HSE06 gives cubic Laves phase HfFe₂ a density of electronic states g(E) within roughly 0.2 eV on either side of the Fermi level of 0.229 states/eV per atom, a spin polarization near the Fermi level of 70.86 %, a G_Hill of 94.32 GPa, an E_VRH of 232.4 GPa, an elastic stiffness c11 of 260.9 GPa and an elastic stiffness c12 of 86.27 GPa.
r²SCAN predicts that VTaSiC₃ in #156 (+0.5% uniaxial strain along [1-100]) has a density of electronic states g(E) within roughly 0.2 eV on either side of the Fermi level of 0.431 states/eV per atom, an energy relative to the unstrained structure of 0.266 meV per atom and a uniaxial stress (tension positive) of 1.523 GPa.
MS0 gives MgHf4N5 in I4/m (+1.5% uniaxial strain along [001]) a density of electronic states g(E) within roughly 0.2 eV on either side of the Fermi level of 0.204 states/eV per atom.
HSE06 predicts that PtPd3P in C2/m (+1% biaxial strain in the (001) plane) has a density of electronic states g(E) within roughly 0.2 eV on either side of the Fermi level of 0.279 states/eV per atom.
HSE06 gives HfNiSi₂ in #31 a density of electronic states g(E) within roughly 0.2 eV on either side of the Fermi level of 0.205 states/eV per atom.
r²SCAN gives MgHf2Ni4Al in P-3m1 (+1% biaxial strain in the (10-10) plane) a density of electronic states g(E) within roughly 0.2 eV on either side of the Fermi level of 0.590 states/eV per atom, an energy relative to the unstrained structure of 1.888 meV per atom and a ⟨σ∥⟩ (tension positive) of 2.237 GPa.
optPBE-vdW gives NiCo₆Ag in #123 (at 6 GPa) a density of electronic states g(E) within roughly 0.2 eV on either side of the Fermi level of 1.196 states/eV per atom, a spin polarization near the Fermi level of -76.10 % and a highest spin magnetic moment among all atomic sites of 1.656 Bohr magnetons.
GGA-PBEsol predicts that V₅CuFe₄ in #123 has a density of electronic states g(E) within roughly 0.2 eV on either side of the Fermi level of 1.133 states/eV per atom, a spin polarization near the Fermi level of 4.21 % and a highest spin magnetic moment among all atomic sites of 0.541 Bohr magnetons.
r²SCAN gives CaMg₂Ir in #63 (-0.5% biaxial strain in the (001) plane) a density of electronic states g(E) within roughly 0.2 eV on either side of the Fermi level of 0.384 states/eV per atom, an energy relative to the unstrained structure of 0.350 meV per atom and a ⟨σ∥⟩ (tension positive) of -0.480 GPa.
GGA-PBEsol gives TaRhCoZn in #216 (+2.4% biaxial strain in the (110) plane) a density of electronic states g(E) within roughly 0.2 eV on either side of the Fermi level of 0.764 states/eV per atom, an average Fermi velocity of 2.620 10⁵ m/s, a spin polarization near the Fermi level of 14.89 %, a highest spin magnetic moment among all atomic sites of 0.408 Bohr magnetons, a magnetocrystalline anisotropy energy (positive for an easy axis) of -0.023 meV per atom and an E_MCA/V (easy axis positive) of -0.267 MJ/m³.
GGA-PBEsol predicts that InSb in P-6m2 has a density of electronic states g(E) within roughly 0.2 eV on either side of the Fermi level of 0.512 states/eV per atom and an average Fermi velocity of 11.26 10⁵ m/s.
GGA-PBEsol predicts that YAgAl in #187 has a density of electronic states g(E) within roughly 0.2 eV on either side of the Fermi level of 0.553 states/eV per atom, a G_Hill of 44.29 GPa, an E_VRH of 112.5 GPa, an energy per atom referenced to the Imm2 structure of 20.54 meV per atom, a Poisson's ratio (Hill) of 0.270 and a longitudinal acoustic velocity (polycrystalline average) of 4.872 km/s.
HSE06 predicts that nickel monosilicide in #59 (+5.4% shear strain between [010] and [100]) has a density of electronic states g(E) within roughly 0.2 eV on either side of the Fermi level of 0.191 states/eV per atom and an average Fermi velocity of 7.985 10⁵ m/s.
GGA-PBEsol gives D022 NbPd₃ in #139 (at 2 GPa) a density of electronic states g(E) within roughly 0.2 eV on either side of the Fermi level of 0.462 states/eV per atom and an average Fermi velocity of 4.606 10⁵ m/s.
GGA-PBEsol predicts that Co₃Au₇ in #12 has a density of electronic states g(E) within roughly 0.2 eV on either side of the Fermi level of 1.181 states/eV per atom, a spin polarization near the Fermi level of -76.28 % and a highest spin magnetic moment among all atomic sites of 1.839 Bohr magnetons.
r²SCAN gives Ti₆CoCu in #139 a density of electronic states g(E) within roughly 0.2 eV on either side of the Fermi level of 0.948 states/eV per atom, a G_Hill of 58.59 GPa, an E_VRH of 153.6 GPa, an elastic stiffness c11 of 204.7 GPa, an elastic stiffness c12 of 99.62 GPa and an elastic stiffness c13 of 111.4 GPa.